First-principles data

GFN1-xTB (tight binding) gives ZrWS4 [Pc] a lowest optical phonon frequency at Γ (imaginary shown as negative) of 64.72 cm-1. WC predicts that Os₄RuPd [Cmme, #67] (fixed PdRuFe₄ cell) has a calculated E_gap of 0.0 eV. PBEsol gives NbHf₃N₄ [C2/m, #12] (+1.2% isotropic strain within the (010) plane) an average volume per atom of 11 Å3/atom. PBE gives SrSnPb2 [P4/mmm] (at 0.5 GPa) an average volume per atom of 31 Å3/atom. MACE-MPA-0 (machine-learned potential) predicts that FeCoO2 [P3m1] (+1.5% uniaxial strain along [0001]) has an average volume per atom of 11 Å3/atom. PBE gives Sn₅Si₃ [P4̄3m, #215] an average volume per atom of 30 Å3/atom. MACE-MPA-0 (machine-learned potential) predicts that ZrHfSr₂O₆ [P4/mmm, #123] has an average volume per atom of 14 Å3/atom. HSE06 predicts that MgSnO₂ [Imma, #74] (+1% isotropic strain within the (001) plane) has a calculated minimum direct band gap of 2.802 eV.